Simulation summary

1. K₂C₃O₃N₃H (Cmcm): r²SCAN shear modulus 15 GPa, Young's modulus 39 GPa
2. Ba3Sc2O5I2 (I4/mmm): r²SCAN shear modulus 22 GPa, Young's modulus 54 GPa
3. Be₂BPN₄ (I4̄): GGA-PBEsol shear modulus 226 GPa, Young's modulus 530 GPa
4. SnS (P2₁3): r2SCAN+rVV10 shear modulus 8 GPa, Young's modulus 22 GPa; vs experiment: SnS (Pnma): shear modulus 14.5 GPa (ultrasonic pulse echo), Young's modulus 39.6 GPa (ultrasonic pulse echo)
5. HgPt₈BaSi₈ (P4/m): r²SCAN shear modulus 55 GPa, Young's modulus 146 GPa
6. CaAg2SiS4 (I222): r2SCAN+rVV10 shear modulus 16 GPa, Young's modulus 43 GPa
7. AcFeO3 (Pm-3m): r²SCAN shear modulus 99 GPa, Young's modulus 251 GPa
8. BaAgScSe3 (Cmcm): r²SCAN shear modulus 27 GPa, Young's modulus 69 GPa
9. ordered Mg₀.₈Zn₀.₂O (C2/m): r²SCAN shear modulus 119 GPa, Young's modulus 291 GPa
10. FeTaW6Se16 (Amm2): r2SCAN+rVV10 shear modulus 33 GPa, Young's modulus 80 GPa
11. vaterite CaCO₃ (C2/c): r²SCAN shear modulus 26 GPa, Young's modulus 69 GPa; vs experiment: CaCO3 (calcite, R-3c): shear modulus 32 GPa (298 K, polycrystalline average), Young's modulus 84.3 GPa
12. Ba5Ag6C32 (P2/m): r²SCAN shear modulus 59 GPa, Young's modulus 146 GPa
13. CaHfN2 (Fd-3m): r²SCAN shear modulus 145 GPa, Young's modulus 345 GPa
14. Al₄Rh₅Cr₃₁ (P4/mmm): r²SCAN shear modulus 119 GPa, Young's modulus 270 GPa
15. CdBaO₂ (P3₁21): r2SCAN+U shear modulus 18 GPa, Young's modulus 50 GPa
16. Pd17Tl7 (P4/mmm): r²SCAN shear modulus 37 GPa, Young's modulus 102 GPa
17. Al₅Co₆Mn (Cmmm): r²SCAN shear modulus 114 GPa, Young's modulus 283 GPa
18. Ti5MoGa3 (P63/mcm): r²SCAN shear modulus 75 GPa, Young's modulus 191 GPa
19. ScCu₂O₄ (C2/c): r2SCAN+U shear modulus 79 GPa, Young's modulus 207 GPa
20. WCuCs₃SeS₄ (P2₁/m): GGA-PBEsol shear modulus 4 GPa, Young's modulus 11 GPa
21. VF₅ (I4): r2SCAN+rVV10 shear modulus 11 GPa, Young's modulus 26 GPa
22. KF (P6₃/mmc): r2SCAN+rVV10 shear modulus 18 GPa, Young's modulus 46 GPa; vs experiment: KF (Fm-3m): Young's modulus 41 GPa; KF (rock salt, Fm-3m): shear modulus 16.88 GPa (298 K, Hill average of single-crystal constants, ultrasonic pulse)
23. In₁₁GdGe₆Te₃₅Se (P1): r2SCAN+rVV10 shear modulus 9 GPa, Young's modulus 23 GPa
24. Rh₂CoO₄ (Fd3̄m): r2SCAN+U shear modulus 61 GPa, Young's modulus 167 GPa